tetragonal Ag1 Au4 Pd4 in I4/mmm | r2SCAN | formation energy -0.1 eV per atom